{"compound": "(10-10)-oriented CuAl3 surface", "space_group": "P-3m1", "system": "9.6-Å-thick slab", "method": "PBE", "E_vac − EF [eV]": 4.02}
{"compound": "β-Nb2N", "space_group": "P-31m", "system": "(11-20) surface, 7.8 Å film", "method": "PBE", "E_vac − EF [eV]": 3.53}